formula & symmetry & case & functional & remark & total spin population on the F atoms [electrons] & total spin population on the Hf atoms [electrons] & total spin population on the O atoms [electrons] & total spin population on the Sr atoms [electrons] \\
\hline
monoclinic HfO$_2$ & P2$_1$/c & strontium atom occupying a hafnium lattice site neighboring a fluorine atom occupying an oxygen lattice site, defect charge 0, S = 1/2, O position (3 × Hf, d$_{avg}$ = 2.08 Å), ~C1 point symmetry & r2SCAN on HSE06 geometries & this charge is never the stable one & 0.00 & -0.02 & 1.01 & 0.02 \\